DFT results

| compound | space group | case | functional | remark | result |
|---|---|---|---|---|---|
| Pb4SSe2Te | No. 65 | As-on-Se substitution, 1 of 8 replaced | LDA | - | calculated occupied-unoccupied gap 0.000 eV |
| Cd2HgSSe2 | No. 156 | As-on-Se substitution (next to 1 Cd and 3 Hg), 1 of 8 replaced | HSE06 | - | calculated occupied-unoccupied gap 0.000 eV |
| SrCuAs | I41md | neutral Cu-on-As antisite, 54-atom cell | r²SCAN | - | calculated occupied-unoccupied gap 0.000 eV |
| lead tin sulfide Pb7SnS8 | No. 139 | In-on-Pb substitution (site 1 of 2), 1 of 14 replaced | PBEsol | - | calculated occupied-unoccupied gap 0.000 eV |
| tantalum monophosphide (TaP) | No. 109 | Br-on-P substitution, 1 of 18 replaced | HSE06 | - | calculated occupied-unoccupied gap 0.000 eV |
| magnesium cadmium zinc oxide MgCd3Zn2O6 | No. 8 | Mn-on-Zn substitution (site 1 of 2), 1 of 4 replaced | r2SCAN0 | - | calculated occupied-unoccupied gap 2.162 eV; total magnetic moment per cell 5 μ_B; maximum local spin moment 4.273 μ_B |
| 6H-zinc(II) sulfide | No. 186 | Ti-on-Zn substitution (site 1 of 3), 1 of 18 replaced | HSE06 | - | calculated occupied-unoccupied gap 1.617 eV; total magnetic moment per cell 2 μ_B; maximum local spin moment 1.575 μ_B |
| In4NPAs2 | No. 25 | Si-on-P substitution, 1 of 4 replaced | r²SCAN | - | calculated occupied-unoccupied gap 0.000 eV |
| ordered Hg0.875Zn0.125Te | No. 6 | P-on-Te substitution (site 4 of 8), 1 of 16 replaced | HSE06 | - | calculated occupied-unoccupied gap 0.000 eV |
| trisodium bismuthide (Na3Bi) | No. 165 | - | AM05 | - | calculated occupied-unoccupied gap 0.000 eV |
| Ge9Si5 | No. 8 | neutral Ge-site vacancy (site 1 of 9), 42-atom supercell | LDA | - | calculated occupied-unoccupied gap 0.000 eV |
| YFBr2 | - | Te-on-Br substitution in a sheet, 1 of 18 replaced | PBEsol | - | calculated occupied-unoccupied gap 0.749 eV |
| magnesium cobalt fluoride MgCoF4 | No. 65 | O-on-F substitution (next to 1 Co and 2 Mg), doped with 12.5% oxygen and biaxially strained by +1% in the (001) plane (tetragonal {001}) | HLE16 | - | calculated occupied-unoccupied gap 0.392 eV |
| Hg4S3Se | P3m1 | neutral Hg interstitial, 48-atom cell | HSE06 | - | calculated occupied-unoccupied gap 0.100 eV |
| InSbTe2 | No. 123 | neutral Sb-site vacancy, 32-atom supercell | HSE06 | - | calculated occupied-unoccupied gap 0.000 eV |
| silver copper fluoride Ag3CuF8 | No. 166 | - | r²SCAN | - | calculated occupied-unoccupied gap 0.000 eV |
| HfGeS | P4/nmm | Ga substituting for Ge, 1 in 8 | LDA | - | calculated occupied-unoccupied gap 0.000 eV |
| Hf2Ti2S5Se3 | No. 156 | - | PBEsol | - | calculated occupied-unoccupied gap 0.000 eV |
| Lu3BiO3 | C2/m | - | rev-vdW-DF2 | - | calculated occupied-unoccupied gap 0.000 eV |
| hafnium platinum silicide HfPtSi | No. 62 | Al-on-Pt substitution, 1 of 8 replaced | HSE06 | - | calculated occupied-unoccupied gap 0.000 eV |
| intermetallic TaRu2In | No. 123 | Cd-on-In substitution, 1 of 8 replaced | HSE06 | - | calculated occupied-unoccupied gap 0.000 eV |
| ordered InAs0.5Sb0.5 | No. 122 | P-on-As substitution, 1 of 8 replaced | r²SCAN | - | calculated occupied-unoccupied gap 0.037 eV |
| MgZn5Te6 | P3m1 | Sb substituting for Te (site 5 of 6), 1 in 18 | PBEsol+D3(BJ) | - | calculated occupied-unoccupied gap 0.000 eV |
| Hf2Sn2S5Se3 | No. 6 | Sb-on-S substitution (site 2 of 5), 1 of 10 replaced | LDA | - | calculated occupied-unoccupied gap 0.000 eV |
| Si7C | No. 121 | neutral Si-site vacancy (site 2 of 3), 32-atom supercell | HSE06 | - | calculated occupied-unoccupied gap 0.109 eV |
| (pentafluorophenyl)silver(I) (AgC6F5) | No. 63 | B-on-C substitution (site 1 of 4), 4.17% B substitution | ωB97X | - | calculated occupied-unoccupied gap 6.027 eV; total magnetic moment per cell 1 μ_B; maximum local spin moment 0.215 μ_B |
| Sn5Ge3Si4 | No. 156 | - | GAM | - | calculated occupied-unoccupied gap 0.000 eV |
| dilithium tetraborate (Li2B4O7) | No. 110 | F-on-O substitution (site 3 of 4), 1 of 28 replaced | DSH | - | calculated occupied-unoccupied gap 5.048 eV; total magnetic moment per cell 1 μ_B; maximum local spin moment 0.145 μ_B |
| ilmenite-type zinc tin trioxide | No. 148 | Ag-on-Sn substitution, 1 of 8 replaced | HSE06 | - | calculated occupied-unoccupied gap 0.000 eV; total magnetic moment per cell 1 μ_B; maximum local spin moment 0.441 μ_B |
| strontium tin iodide Sr2SnI6 | No. 166 | In-on-Sn substitution, 1 of 4 replaced | DD-r2SCANH | - | calculated occupied-unoccupied gap 1.202 eV; maximum local spin moment 0.391 μ_B |
| Mg11MnB4N12 | No. 139 | pair arrangement: intermediate | PBEsol | - | calculated occupied-unoccupied gap 0.130 eV |
| CdHg3Se4 | I-42m | As substituting for Se, 1 in 16 | r2SCAN+rVV10 | doubtful: the moment doesn't fit the electron count, so bands are partly filled on this k-mesh | calculated occupied-unoccupied gap 0.000 eV |